Computed values

- RhSi in Pnma, I trapped at a vacancy of Rh: RPBE on rescaled r2SCAN geometries (remark: not checked against measurements; the lowest interstitial has a host atom off its site, which may take a high barrier to reach; the small cell strains the interstitial, raising its energy) log₁₀ cv for 50% I trapping at 100 °C (cv in vacancies per host atom) -36.2, log₁₀ cv for 50% I trapping at 400 °C (cv in vacancies per host atom) -20.1, log₁₀ cv for 50% I trapping at 800 °C (cv in vacancies per host atom) -12.7